First-principles data

monoclinic HfO₂(001) hydroxylated to 7.6 bridged OH groups/nm², Hf atom (in Cl2Hf; bonded to 2 Cl, and to 3 O of the surface) of the adsorbed product of the step O-H* + O-HfCl3* → (O)2HfCl2* + HCl (earlier: HfCl4 binds at O-H and loses Cl as HCl), adsorbate coverage of 0.95 per nm² by PBEsol ΔSCF on r2SCAN+rVV10 geometries (remark: its lab check passed, but had no case like this; the product may have lower forms; less sure for a transition metal in a compound) → binding energy offset of the hafnium 4f7/2 photoemission peak from the substrate's own peak 0.25 eV